ZnO(0001) (wurtzite, hydroxylated, 5.6 bridging OH/nm²), surface Zn atom (bonded to 4 O; 1.3 Å below the adsorbate-free surface's top heavy atom; one of 2 alike) beside intact adsorbed SiH2Cl2, 0.92 nm⁻² coverage by HSE06 ΔSCF on r2SCAN+rVV10 geometries (remark: its lab check passed, but had no case like this; the slab has an unscreened polarization field; the slab's own field lowers the top's lines by roughly 0.2 eV against the substrate's; at best metastable, as a reacted form is lower; a bond of the surface opens) → core-level Zn 2p3/2 binding-energy shift (relative to the substrate's own line) 0.43 eV